formula	space group	case	functional	electronic density of states near the Fermi level (within about 0.4 eV) [states/eV per atom]
Cu₂ZnSnSeTe₃	Cm	neutral Cu vacancy (VCu), 32-atom cell	PBEsol	0.292
TiV₆Mo₅	Cmmm	-	HSE06	0.860